Simulation summary

We ran DFT-HSE06 on Rb3Ca2Br3Cl4 in #71 and found that its calculated direct gap E_g^dir is 5.91 eV and its calculated band gap with SOC is 5.64 eV.
When Cd3BeO4 in Pmn21 is calculated with DFT-HSE06, the calculated direct gap E_g^dir is 1.84 eV and the calculated band gap with SOC is 1.84 eV.